Computed values

At the r2SCAN+rVV10 level, a (1 0 0)-oriented PbBaTe₂ surface in I4₁/amd shows an ionisation energy of 4.61 eV.
At the r2SCAN+U level, HgMnTe3O12 in R-3 shows a modulus of rigidity of 93 GPa and a Young's modulus E of 223 GPa.
According to HSE06 hybrid DFT, ThSr₄C₉ in Im3̄m has a wavenumber of the strongest Raman band above 50 cm⁻¹ at the HSE06 level of 396 1/cm, a HSE06 differential Raman cross section per unit volume of the most intense peak above 50 cm⁻¹ of 1856.0 10⁻⁹ per cm and steradian, a sum of HSE06 scattering efficiencies of all Raman peaks above 50 cm⁻¹ excluding longitudinal optical phonons of 2002.1 10⁻⁹ per cm and steradian, an area of the most intense Raman band as a percentage of the total spectral area (HSE06) of 93 % and a maximum phonon frequency ω_max at Γ (HSE06, no NAC) of 1570 1/cm.
According to r2SCAN+D4, AlMo₃Si₂N₈H₃O in Cm has a mass per unit volume of 4.95 g/cm^3.
According to r2SCAN meta-GGA, neutral V(Zr) in half-Heusler BiPdZr (Zr-rich regime) has a formation energy E_f of -1.40 eV.
According to HSE06 hybrid DFT, Gd2S3 in Pnma has a mass per unit volume of 6.15 g/cm^3. Experimentally, it has a density of 6.15 g/cm³ (orthorhombic).
According to the study of a defect (r2SCAN, against HSE06's band edges), Hᵢ in Be₃Zn₂Te₅ in P2₁ has a ΔEf of the defect at midgap under optimal growth conditions for its formation of 1.48 eV.
At the DFT-LDA level, NbTaTiC₃ in Imm2 shows a bulk modulus of 326 GPa.